PBE predicts that B4PN3 (P-43m) has a ρ of 3.262 g/cm³, a nearest-neighbor distance averaged over all atoms of 1.670 Å, a lattice constant a of 3.897 Å and an average B-site bond length (4 nearest neighbors) of 1.691 Å.
r2SCAN gives ordered Ta0.5Nb0.5P (P-6) a ρ of 7.721 g/cm³, a nearest-neighbor distance averaged over all atoms of 2.439 Å, a lattice constant a of 6.177 Å, a length of lattice vector c of 6.557 Å and an average P-site bond length (5 nearest neighbors) of 2.498 Å.
PBEsol predicts that ordered In0.5Ga0.5N (P-4m2) has a ρ of 6.627 g/cm³, a nearest-neighbor distance averaged over all atoms of 2.014 Å, a lattice constant a of 3.336 Å, a length of lattice vector c of 4.784 Å and an average N-site bond length (4 nearest neighbors) of 2.056 Å.
PBEsol gives Y2TaNbO8 (yttrium tantalum niobium oxide) (Pnc2) a ρ of 6.344 g/cm³, a nearest-neighbor distance averaged over all atoms of 1.980 Å, a lattice constant a of 5.164 Å, a b-axis lattice constant of 4.582 Å, a length of lattice vector c of 12.82 Å and an average Y-site bond length (6 nearest neighbors) of 2.241 Å.
r2SCAN predicts that β-quartz GeO2 has a ρ of 3.527 g/cm³, a nearest-neighbor distance averaged over all atoms of 1.731 Å, a lattice constant a of 5.373 Å, a length of lattice vector c of 5.910 Å and a min. NN distance for Ge of 1.731 Å. In the lab, GeO2 (phase not stated) shows a density of 4.228 g/cm³ (298 K).
PBEsol predicts that the Mg-Zr compound MgZr3 (Pm-3m) has a ρ of 5.731 g/cm³, a nearest-neighbor distance averaged over all atoms of 3.125 Å, a lattice constant a of 4.420 Å and an average Zr-site bond length (12 nearest neighbors) of 3.125 Å.
PBEsol gives In2GaAlS6 (indium gallium aluminum sulfide) (P-6m2) a ρ of 4.177 g/cm³, a nearest-neighbor distance averaged over all atoms of 2.428 Å, a lattice constant a of 3.947 Å, a length of lattice vector c of 15.29 Å and an average S-site bond length (first coordination sphere) of 2.464 Å.
PBEsol gives Cd2Ta2O7 (cadmium tantalum oxide) (Fd-3m) (+3% biaxial strain parallel to (001)) a ρ of 7.985 g/cm³, a nearest-neighbor distance averaged over all atoms of 2.062 Å, a smallest first-neighbour distance of oxygen of 1.971 Å, a longest O–neighbour distance in the first coordination sphere of 2.278 Å and a strain component in the direction normal to (001) of -2.416 %.
PBE predicts that zinc-blende GaAs (F-43m) (+1.5% biaxial strain in the (110) plane) has a ρ of 4.945 g/cm³, a nearest-neighbor distance averaged over all atoms of 2.499 Å, a smallest first-neighbour distance of arsenic of 2.499 Å, a longest As–neighbour distance in the first coordination sphere of 2.517 Å and a strain component in the direction normal to (110) of -0.685 %. Measurements on unstrained GaAs (cubic, F-43m) find a density of 5.32 g/cm³ (298 K).
PBE gives CaZn3O4 (calcium zinc oxide) (Cm) a ρ of 4.565 g/cm³, a nearest-neighbor distance averaged over all atoms of 2.025 Å, a lattice constant a of 12.32 Å, a b-axis lattice constant of 3.422 Å, a length of lattice vector c of 5.866 Å and a β (conventional cell) of 117.9 deg.
PBE predicts that ordered Hf0.5Zr0.5O2 (Cmmm) has a ρ of 7.170 g/cm³, a nearest-neighbor distance averaged over all atoms of 2.101 Å, a lattice constant a of 6.894 Å, a b-axis lattice constant of 6.908 Å, a length of lattice vector c of 3.246 Å and a min. NN distance for Zr of 2.110 Å.
rev-vdW-DF2 predicts that PbGeCSe (R3m) has a ρ of 7.699 g/cm³, a nearest-neighbor distance averaged over all atoms of 2.215 Å, a lattice constant a of 3.255 Å, a length of lattice vector c of 26.16 Å and an average Ge-site bond length (3 nearest neighbors) of 1.962 Å.
rev-vdW-DF2 predicts that Nb2PtS2Se4 (P3m1) has a ρ of 6.721 g/cm³, a nearest-neighbor distance averaged over all atoms of 2.529 Å, a lattice constant a of 3.514 Å, a length of lattice vector c of 17.58 Å and an average Nb-site bond length (6 nearest neighbors) of 2.591 Å.
PBEsol predicts that the La-Sc-Fe compound LaScFe4 (F-43m) (uniaxial [001] strain of +2%) has a ρ of 7.543 g/cm³, a nearest-neighbor distance averaged over all atoms of 2.622 Å, a smallest first-neighbour distance of iron of 2.470 Å, a longest Fe–neighbour distance in the first coordination sphere of 2.538 Å and a mean transverse strain ε_trans of -0.697 %.
r2SCAN gives Mn5FeSi2 (manganese iron silicide) (Amm2) a ρ of 6.410 g/cm³, a nearest-neighbor distance averaged over all atoms of 2.522 Å, a lattice constant a of 4.182 Å, a b-axis lattice constant of 5.488 Å, a length of lattice vector c of 8.731 Å and an average Si-site bond length (12 nearest neighbors) of 2.608 Å.
PBE+D3(BJ) gives LiInPI (R3m) a ρ of 4.815 g/cm³, a nearest-neighbor distance averaged over all atoms of 2.692 Å, a lattice constant a of 4.056 Å, a length of lattice vector c of 20.30 Å and an average I-site bond length (3 nearest neighbors) of 2.846 Å.
PBEsol gives Sr2VSnS6 (strontium vanadium tin sulfide) (P-3m1) a ρ of 4.037 g/cm³, a nearest-neighbor distance averaged over all atoms of 2.580 Å, a lattice constant a of 6.557 Å, a length of lattice vector c of 5.936 Å and an average V-site bond length (6 nearest neighbors) of 2.401 Å.
PBEsol gives Ag3AuS2 (silver gold sulfide) (Ibam) a ρ of 7.819 g/cm³, a nearest-neighbor distance averaged over all atoms of 2.392 Å, a lattice constant a of 7.560 Å, a b-axis lattice constant of 8.692 Å, a length of lattice vector c of 7.559 Å and an average Au-site bond length (4 nearest neighbors) of 2.560 Å. Measurements on Ag3AuS2 (uytenbogaardtite, R-3c) find a density of 8.3 g/cm³.
PBE gives KScSTe (R3m) a ρ of 3.638 g/cm³, a nearest-neighbor distance averaged over all atoms of 2.871 Å, a lattice constant a of 4.055 Å, a length of lattice vector c of 23.44 Å and an average Sc-site bond length (6 nearest neighbors) of 2.800 Å.
LDA predicts that NbMo2CrN4 (niobium molybdenum chromium nitride) (P-3m1) has a ρ of 8.657 g/cm³, a nearest-neighbor distance averaged over all atoms of 2.105 Å, a lattice constant a of 2.816 Å, a length of lattice vector c of 10.97 Å and an average Nb-site bond length (6 nearest neighbors) of 2.229 Å.
PBEsol gives half-Heusler YPtBi (uniaxial [001] strain of +1.6%) a ρ of 11.07 g/cm³, a nearest-neighbor distance averaged over all atoms of 2.885 Å, a smallest first-neighbour distance of platinum of 2.885 Å, a longest Pt–neighbour distance in the first coordination sphere of 2.885 Å and a mean transverse strain ε_trans of -0.477 %.
PBEsol predicts that IrAuZn2Ge2 (R3m) has a ρ of 10.46 g/cm³, a nearest-neighbor distance averaged over all atoms of 2.529 Å, a lattice constant a of 4.194 Å, a length of lattice vector c of 20.81 Å and an average Ir-site bond length (8 nearest neighbors) of 2.534 Å.
PBE predicts that the Ta-Nb-Fe-In compound TaNbFe4In2 (R-3m) has a ρ of 10.50 g/cm³, a nearest-neighbor distance averaged over all atoms of 2.650 Å, a lattice constant a of 4.332 Å, a length of lattice vector c of 21.22 Å and an average In-site bond length (8 nearest neighbors) of 2.653 Å.
PBEsol predicts that cubic perovskite PbGeO3 (uniaxial [001] strain of +2%) has a ρ of 9.531 g/cm³, a nearest-neighbor distance averaged over all atoms of 2.077 Å, a smallest first-neighbour distance of germanium of 1.909 Å, a longest Ge–neighbour distance in the first coordination sphere of 1.959 Å and a mean transverse strain ε_trans of -0.590 %. As measured, unstrained PbGeO3 (phase not stated) has a density of 6.54 g/cm³ (single crystal).
PBEsol predicts that BaSrHf2O6 (barium strontium hafnium oxide) (Fm-3m) has a ρ of 7.960 g/cm³, a nearest-neighbor distance averaged over all atoms of 2.239 Å, a lattice constant a of 8.270 Å and an average Hf-site bond length (6 nearest neighbors) of 2.068 Å.
PBEsol predicts that CaLu2CrO6 (R-3) has a ρ of 7.218 g/cm³, a nearest-neighbor distance averaged over all atoms of 2.010 Å, a lattice constant a of 5.638 Å, a length of lattice vector c of 13.49 Å and an average Lu-site bond length (6 nearest neighbors) of 2.247 Å.
PBEsol gives MgScS2I (I-4m2) a ρ of 3.294 g/cm³, a nearest-neighbor distance averaged over all atoms of 2.549 Å, a lattice constant a of 4.232 Å, a length of lattice vector c of 14.65 Å and an average S-site bond length (3 nearest neighbors) of 2.443 Å.
PBEsol gives cubic Laves phase YIr2 (+0.5% biaxial strain parallel to (001)) a ρ of 14.88 g/cm³, a nearest-neighbor distance averaged over all atoms of 2.798 Å, a smallest first-neighbour distance of iridium of 2.649 Å, a longest Ir–neighbour distance in the first coordination sphere of 2.662 Å and a strain component in the direction normal to (001) of -0.525 %.
PBE predicts that face-centered cubic Mo has a ρ of 9.953 g/cm³, a nearest-neighbor distance averaged over all atoms of 2.829 Å, a lattice constant a of 4.001 Å and a min. NN distance for Mo of 2.829 Å. Experimentally, Mo (bcc, Im-3m) has a density of 10.2 g/cm³ (298 K).
r2SCAN+D3(BJ) predicts that Zr3S2Se4 (P-3m1) has a ρ of 4.909 g/cm³, a nearest-neighbor distance averaged over all atoms of 2.647 Å, a lattice constant a of 3.747 Å, a length of lattice vector c of 18.18 Å and an average Zr-site bond length (6 nearest neighbors) of 2.647 Å.
PBEsol gives Cu2MnSnS4 (copper manganese tin sulfide) (Fmm2) a ρ of 4.538 g/cm³, a nearest-neighbor distance averaged over all atoms of 2.306 Å, a lattice constant a of 7.658 Å, a b-axis lattice constant of 7.662 Å, a length of lattice vector c of 10.70 Å and an average Mn-site bond length (4 nearest neighbors) of 2.355 Å. When Cu2MnSnS4 (tetragonal, I-42m) is measured, the density is 4.32 g/cm³ (X-ray density).
PBE predicts that the Fe-Ir-Mn compound FeIrMn2 (Fm-3m) (uniaxial [001] strain of -0.5%) has a ρ of 11.68 g/cm³, a nearest-neighbor distance averaged over all atoms of 2.547 Å, a smallest first-neighbour distance of manganese of 2.547 Å, a longest Mn–neighbour distance in the first coordination sphere of 2.547 Å and a mean transverse strain ε_trans of 0.218 %.